First-principles data

compound, case, theory, result
alpha-Ti3AlC2, "substitutional P impurity at the C site (P_C), with 8.33% phosphorus", DFT (PBE), lattice parameter a 3.113 Å; cell parameter along the c axis 18.70 Å; average bond length at the dopant site (6 nearest neighbors) 2.316 Å; ΔV/V (per-atom volumes) 2.417 %
LaCd, "(110)-oriented film, ~11 Å thick", DFT-LDA, workfunction 3.15 eV